DFT results

When TiTa in Pmmn is calculated with PBE, the mean density of states in a window of roughly ±0.2 eV centred on E_F is 1.080 states/eV per atom.
We ran r²SCAN+rVV10 on Nb3Ge in Pm-3n, No. 223 (at the lattice parameters of V3Ge) and found that its mean density of states in a window of roughly ±0.2 eV centred on E_F is 0.979 states/eV per atom.